| compound | symmetry | system | functional | remark | result |
|---|---|---|---|---|---|
| RbAg3F6 | Cmmm | - | LDA | - | density of electronic states g(E) within roughly 0.2 eV on either side of the Fermi level 0.416 states/eV per atom |
| Si3O4 | P21/c | - | r2SCAN+rVV10 | - | Hill-averaged shear modulus GH 110.4 GPa; Young's modulus (Voigt–Reuss–Hill average) 269.5 GPa; ν_VRH 0.221 |
| C6F8O4 | P-1, #2 | at p = 1.5 GPa | HSE06+D3(BJ) | - | computed Eg^dir 4.572 eV |
| SrNi2Pb2 | I4/mmm | - | LDA | - | computed band-gap energy 0.00 eV |
| CoSc2O | R-3m, #166 | uniaxial strain ∥ [0001]: -2% | r2SCAN+rVV10 | - | cell volume per atom 13.3 Å^3/atom |
| Mg2ScPd3 | P4/mmm, #123 | - | PBEsol | doubtful: the k-mesh, or the interpolation on it, may be too coarse | elastic tensor component C11 117.1 GPa; elastic tensor component C12 101.4 GPa; elastic tensor component C13 114.7 GPa; elastic tensor component C33 86.51 GPa |
| Ge6SSe4Te | Cm, #8 | - | MN12-SX | - | computed Eg^dir 1.261 eV |
| Ba2SiO4 | P21/m, #11 | (100) biaxial strain, ε = -3.6% | PBEsol | - | electron band mass 0.95 mₑ |
| GaScB2N4 | I-4m2, #119 | - | PET-OMAD-S (machine-learned potential) | doubtful: it relaxed to a cell whose proportions differ from the given one's by over 8% | lowest Γ-point phonon frequency excluding acoustic modes (imaginary reported as negative) -482.7 1/cm |
| VWAs2 | Pmc21, #26 | - | r²SCAN | - | bulk modulus K 168 GPa |
| Hg6Cu | R-3m, #166 | - | PBEsol | doubtful: it relaxed to a cell whose proportions differ from the given one's by over 8% | bulk modulus K 107 GPa |
| Zr2NiSi | Amm2, #38 | - | PET-MAD-S 1.6 (machine-learned potential) | - | cell volume per atom 17.6 Å^3/atom |
| Fe2Co2Pt5Au3 | Cm, #8 | - | PBEsol | - | net spin moment 0.99 μB/atom |
| RuCoSi4 | R-3m, #166 | at p = 20 GPa | PET-OMat-S (machine-learned potential) | - | cell volume per atom 12.7 Å^3/atom |
| Sr2LaTaO6 | R-3, #148 | - | r²SCAN | - | cell volume per atom 15.3 Å^3/atom |
| Hf3TiCr2Si4 | Amm2, #38 | uniaxial strain ∥ [100]: +2% | HSE06 | - | computed band-gap energy 0.00 eV |
| Ba2ZnMg | Imm2, #44 | - | r2SCAN+SOC | - | density of electronic states g(E) within roughly 0.2 eV on either side of the Fermi level 0.951 states/eV per atom; mean carrier speed at the Fermi energy 3.608 10⁵ m/s |
| Pb5HgSe6 | C2/m, #12 | (001) biaxial strain, ε = -0.75% | GFN1-xTB (tight binding) | - | strain energy Es 0.811 meV per atom; mean in-plane stress (negative in compression) -0.665 GPa |
| MnGa4 | Im-3m, #229 | (110) biaxial strain, ε = +2% | LDA | not the ground state | net spin moment 0.06 μB/atom |
| BeCu2SiTe4 | I-42m, #121 | - | MACE-MPA-0 (machine-learned potential) | - | E_form -0.16 eV/atom |
| Ga6P4SbAs | C222, #21 | - | B3LYP | - | computed band-gap energy 1.87 eV |
| NbCoNiAl | F-43m | -1.5% biaxial strain in the (001) plane | LDA | - | density of electronic states g(E) within roughly 0.2 eV on either side of the Fermi level 1.130 states/eV per atom; mean carrier speed at the Fermi energy 1.824 10⁵ m/s; maximum local spin moment 0.000 μ_B |
| IrPd2 | I4/mmm, #139 | constrained to the CoPd2 lattice | PBEsol | - | density of electronic states g(E) within roughly 0.2 eV on either side of the Fermi level 1.490 states/eV per atom; mean carrier speed at the Fermi energy 3.799 10⁵ m/s; Hill-averaged shear modulus GH 136.0 GPa; Young's modulus (Voigt–Reuss–Hill average) 364.2 GPa; elastic tensor component C11 547.4 GPa; elastic tensor component C12 261.4 GPa |
| Pb2CdSSe2 | I4mm | - | LDA | doubtful: it includes the strain energy of another functional's geometry | E_form -0.56 eV/atom |